Calculated properties

compound; symmetry; system; theory; remark; result
Al4PAsSb2; P3m1; (11-20) surface, 6.2 Å film; PET-OMAD-S+D3(BJ) (machine-learned potential); -; surface energy σ 0.9 J/m2
triclinic HfSSe; P1̄; point defect P_S, sublattice concentration 1/12; rev-vdW-DF2; -; substitution energy 2.5 eV
B8 AlAs; -; point defect Te_As, sublattice concentration 1/18; DFT (r2SCAN); -; "a-axis length 3.770 Å; unit-cell edge length c 5.971 Å; average distance from the impurity site to the 6 nearest atoms 2.819 Å; per-atom volume change ΔV/V_0 1.713 %"
trigonal Ca₂Pd₆As₃; P31m; point defect As_Pd[0] (10-fold site), 33-atom supercell; DFT (r2SCAN); -; density of electronic states g(E) within roughly 0.4 eV on either side of the Fermi level 0.340 states/eV per atom
Mg12Nd; C2/m; -; v2-sregTM; -; "density of electronic states g(E) within roughly 0.4 eV on either side of the Fermi level 0.530 states/eV per atom; spin polarization near the Fermi level 19.37 %; largest atomic spin magnetic moment 3.173 Bohr magnetons"
cubic Ba₂MgSeO₆; Fm3̄m; point defect V_Mg[0], 40-atom supercell; hybrid DFT (HSE06); doubtful: the moment doesn't fit the electron count, so bands are partly filled on this k-mesh; "computed maximum bandgap in the neighbourhood of the Fermi energy 3.019 eV; computed energy of the lowest unoccupied state relative to the highest occupied state 0.000 eV; total spin moment per cell 1 Bohr magnetons; largest atomic spin magnetic moment 0.072 Bohr magnetons"
orthorhombic Si₂GeSn(100); Ama2; 10.0-Å-thick slab passivated with hydrogen; sX-LDA; -; computed direct gap E_g,dir 1.033 eV
orthorhombic BaGa₂Ge₂; Cmcm; -; DFT (r2SCAN); -; E_f -0.5 eV per atom
Zr2Ti2C3N; R-3m; (11-20) surface, 4.7 Å film; DFT (LDA); -; electron work function 3.6 eV
trigonal In₂Ga₁₃Al₉N₁₅P₉; P31m; dopants on nearby sites; hybrid DFT (HSE06); doubtful: it includes the strain energy of another functional's geometry; energy change ΔE on forming the pair from isolated defects -0.083 eV
tetragonal Bi₂O₂Se; I4/mmm; point defect Zn_Bi, sublattice concentration 1/10; DFT-PBEsol; -; substitution energy 1.2 eV
rhombohedral BaRh₂Sb(112̄0); R3̄m; d_slab = 9.0 Å; v2-sregTM; -; electron work function 3.4 eV
Al6As5Sb; Pmm2; Zn substituting for Al (site 1 of 4), 1 in 12; vdW-DF3-opt1; -; "computed maximum bandgap in the neighbourhood of the Fermi energy 0.714 eV; computed energy of the lowest unoccupied state relative to the highest occupied state 0.000 eV"
tetragonal Pd₄P(110); I4₁/a; d_slab = 5.4 Å; r²SCAN+rVV10; -; density of electronic states g(E) within roughly 0.2 eV on either side of the Fermi level 0.412 states/eV per atom
monoclinic Hf₂RuSi₂(010); C2/m; d_slab = 4.0 Å; HISS; -; electron work function 4.4 eV
Nb2GaC MAX phase; P63/mmc; (11-20) surface, 7.8 Å film; DFT-PBEsol; -; computed bandgap 0.0 eV
monoclinic La₃ScAs₄Te₄; Pm; -; DFT (r2SCAN); -; ΔE_mix vs. Pnma ScAsTe and Pnma LaAsTe 20.35 meV atom⁻¹
monoclinic LuO₂; C2/m; point defect Ca_Lu, sublattice concentration 1/8; optB88-vdW; -; "total spin moment per cell 1 Bohr magnetons; largest atomic spin magnetic moment 0.120 Bohr magnetons"
orthorhombic HfWSi; Pnma; point defect K_Hf, sublattice concentration 1/8; DFT (r2SCAN); -; substitution energy 5.7 eV
tetragonal Ni₂B; I4/mcm; -; rMS-RPBEl; -; density of electronic states g(E) within roughly 0.4 eV on either side of the Fermi level 0.641 states/eV per atom
rock-salt CrN; Fm3̄m; point defect Si_Cr, sublattice concentration 1/16; BEEF-vdW; "not the ground state; doubtful"; total spin moment per cell 32.57 Bohr magnetons
orthorhombic V₆CuAg₃; Amm2; -; DFT (r2SCAN); -; E_f 0.2 eV per atom
rhombohedral KVS₂O₈; R3̄; point defect F_O (4-fold site), sublattice concentration 1/32; SCAN+rVV10; -; "total spin moment per cell 9 Bohr magnetons; largest atomic spin magnetic moment 2.145 Bohr magnetons"
orthorhombic Pt₃Ag₇; Pmm2; -; PET-OMAD-S (machine-learned potential); -; "G_H 47.99 GPa; polycrystalline Young's modulus (Hill) 130.2 GPa; Poisson's ratio from the Hill-averaged bulk and shear moduli 0.356; polycrystalline longitudinal sound velocity 3.933 km/s; aggregate shear-wave velocity V_S 1.859 km/s; θ_D from elastic constants 247.0 K"